| crystal | space group | system | theory | remark | result |
|---|---|---|---|---|---|
| Al5N2P2Bi | I-4m2, no. 119 | - | hybrid DFT (HSE06) | - | theoretical band gap 0.0 eV |
| PbInAsSe | R3m | - | DFT (r2SCAN) | - | formation energy -0.3 eV/atom |
| ordered Mg0.5Zn0.5O | P3m1, no. 156 | uniaxial strain ∥ [11-20]: +1.5% | rSCAN | doubtful | hole mass (harmonic mean over directions) 0.872 m_e |
| ZrPtS4 | P2/m, no. 10 | uniaxial strain ∥ [001]: +1% | evGW0@r2SCAN | - | theoretical band gap 1.7 eV |